Calculated properties

According to r2SCAN ΔSCF on r2SCAN+rVV10 geometries, a Cl atom (in Cl4Ta; bonded to Ta, and to 2 Co of the surface; one of 2 alike) of the adsorbed product of the step TaCl5 → TaCl4* + Cl* on bare Co(0001) slab (at a coverage of 1.19/nm²) (remark: not checked against measurements; the product may have lower forms) has a ΔEB(Cl 2p3/2) + Φ(adsorbate-free surface), relative to the average over 5 Cl bonded to Ta in gaseous TaCl₅ of -1.93 eV, an initial-state part of the Cl 2p3/2 shift (relative to Cl bonded to Ta in gaseous TaCl5, a mean over 5 such atoms, after adding the adsorbate-free surface's work function) of 0.52 eV and a final-state (screening) part of the Cl 2p3/2 shift (relative to Cl bonded to Ta in gaseous TaCl5, a mean over 5 such atoms, after adding the adsorbate-free surface's work function) of -2.45 eV. At the r2SCAN ΔSCF on r2SCAN+rVV10 geometries level, a Cl atom (bonded to 2 Hf of the surface) of reacted SOCl2 (split into ClOS (on Hf and O) and Cl (on Hf)) on clean m-HfO₂(1̄11) (at a coverage of 0.76/nm²) (remark: not checked against measurements; other products may be lower) shows a ΔBE(Cl 2p3/2) vs. Cl bonded to S in SOCl₂(g) of -2.84 eV, a ΔBE_initial(Cl 2p3/2) vs. Cl bonded to S in SOCl₂(g) of -1.43 eV and a final-state relaxation contribution to the Cl 2p3/2 chemical shift from chlorine bonded to sulfur in the free SOCl₂ molecule of -1.41 eV. According to PBEsol ΔSCF on r2SCAN+rVV10 geometries, a Cl atom (in ClMoO2; bonded to Mo) of the adsorbed product of the step MoO2Cl2 → MoO2Cl* + Cl* on bare Ag(111) slab (at a coverage of 0.87/nm²) (remark: not checked against measurements; the product may have lower forms) has a Cl 2p3/2 binding energy shift relative to Cl bonded to Mo in gas-phase MoO₂Cl₂ (work function of the adsorbate-free surface added) of -3.40 eV. According to r2SCAN ΔSCF on r2SCAN+rVV10 geometries, a Cl atom (bonded to Ti of the surface) of reacted SiH2Cl2 (split into ClH2Si (on O and Ti) and Cl (on Ti)) on bare anatase TiO2(101) (coverage 0.86 per nm²) (remark: not checked against measurements; other products may be lower) has a ΔBE(Cl 2p3/2) vs. Cl bonded to Si in SiH₂Cl₂(g) of -3.16 eV, a ΔBE_initial(Cl 2p3/2) vs. Cl bonded to Si in SiH₂Cl₂(g) of -1.06 eV and a final-state relaxation contribution to the Cl 2p3/2 chemical shift from chlorine bonded to silicon in the free SiH₂Cl₂ molecule of -2.10 eV. According to HSE06 ΔSCF on r2SCAN+rVV10 geometries, a Cl atom (bonded to Ga of the surface; accepting an H bond from N) of reacted SiMe3Cl (split into C3H9FSi (with F from the slab, with no bond to the surface) and Cl (on Ga)) on GaN(10-10), with one F on each top Ga and one H on each top N (at a coverage of 1.01/nm²) (remark: not checked against measurements; other products may be lower) has a ΔBE(Cl 2p3/2) relative to gas-phase (CH3)3SiCl (Cl bonded to Si) of -0.24 eV. At the PBEsol ΔSCF on r2SCAN+rVV10 geometries level, a Cl atom (in C2H6ClO3Si; bonded to Si) of the adsorbed product of the step O-SiMe2Cl* + O3 → O-SiMeCl(OOOMe)* (earlier: SiMe2Cl2 binds at O-H and loses Cl as HCl) on α-cristobalite SiO₂ (101) with silanol number αOH = 4.9 nm⁻² (single silanols) (at a coverage of 0.61/nm²) (remark: not checked against measurements; the product may have lower forms) shows a core-level Cl 2p3/2 binding-energy shift (relative to Cl bonded to Si in gaseous SiMe2Cl2) of -0.29 eV. According to r2SCAN ΔSCF on r2SCAN+rVV10 geometries, a Cl atom (in BCl2; bonded to B; one of 2 alike) of reacted BCl3 (split into BCl2 (on N) and Cl (on Si)) on adsorbate-free β-Si₃N₄(101̄0) (at a coverage of 0.76/nm²) (remark: not checked against measurements; other products may be lower) has a ΔBE(Cl 2p3/2) vs. Cl bonded to B in BCl₃(g) of -1.50 eV, a ΔBE_initial(Cl 2p3/2) vs. Cl bonded to B in BCl₃(g) of -0.21 eV and a final-state relaxation contribution to the Cl 2p3/2 chemical shift from chlorine bonded to boron in the free BCl₃ molecule of -1.29 eV. According to HSE06 ΔSCF on r2SCAN+rVV10 geometries, a Cl atom (in ClF; bonded to F, and to La of the surface) of reacted ClF3 (split into ClF (on La) and 2 × F (on La)) on bare hexagonal La2O3(0001) (coverage 0.83 per nm²) (remark: not checked against measurements; other products may be lower; a little less sure, as it converged slowly) has a shift in Cl 2p3/2 core ionisation energy relative to chlorine attached to 3 F in ClF₃ gas of -7.15 eV. According to HSE06 ΔSCF on r2SCAN+rVV10 geometries, a Cl atom (in Cl4Si2; bonded to Si) of the adsorbed product of the step O-H* + O-Si(SiCl3)Cl2* → (O)2Si(SiCl3)Cl* + HCl (earlier: Si2Cl6 binds at O-H and loses Cl as HCl; SiCl3 = trichlorosilyl) on hydroxylated α-Al₂O₃(0001) surface with 15.3 bridging OH groups per nm² (at a coverage of 0.73/nm²) (remark: not checked against measurements; the product may have lower forms) has a ΔBE(Cl 2p3/2) vs. Cl bonded to Si in Si₂Cl₆(g) of -2.91 eV. At the r2SCAN ΔSCF on r2SCAN+rVV10 geometries level, a Cl atom (bonded to 2 Zr of the surface) of reacted SiMe3Cl (split into C3H9Si (on O) and Cl (on Zr)) on bare monoclinic ZrO2(001) (coverage 0.93 per nm²) (remark: not checked against measurements; the surface is metastable, as it has a lower form; other products may be lower) shows a ΔBE(Cl 2p3/2) relative to gas-phase (CH3)3SiCl (Cl bonded to Si) of -1.22 eV, an initial-state part of the Cl 2p3/2 shift (relative to Cl bonded to Si in gaseous SiMe3Cl) of 0.42 eV and a final-state (screening) part of the Cl 2p3/2 shift (relative to Cl bonded to Si in gaseous SiMe3Cl) of -1.64 eV. According to CCSD(T) with a fixed core hole on r2SCAN+rVV10 geometries, a Cl atom (bonded to P; one of 3 alike) of gaseous phosphoryl chloride (POCl3) (one molecule in free space) has a ΔBE(Cl 2p3/2) vs. Cl bonded to H in HCl(g) of -0.07 eV. According to r2SCAN ΔSCF on r2SCAN+rVV10 geometries, a Cl atom (in Cl3OW; bonded to W) of reacted WOCl4 (split into Cl3OW (on Mo) and Cl (on Mo)) on bare Mo(110) (coverage 0.89 per nm²) (remark: not checked against measurements; other products may be lower) has a Cl 2p3/2 binding energy shift relative to Cl bonded to W in gas-phase WOCl₄ (work function of the adsorbate-free surface added) of -2.82 eV, a Cl 2p3/2 BE shift, initial-state part (adsorbate-free surface WF added, reference: Cl bonded to W in gas-phase WOCl₄) of -0.69 eV and an electronic relaxation part of the work-function-corrected chlorine 2p3/2 XPS shift vs. Cl attached to W in WOCl₄ vapour (Φ of the adsorbate-free surface added) of -2.13 eV.